Sn<sub>4</sub>AuPd<sub>2</sub>(10-11) surface in R-3m, film 3.7 angstroms in thickness by HSE → work function 4.3 eV
ScGeSe(100) surface in P4/nmm, film 5.5 angstroms in thickness by HSE → work function 4.2 eV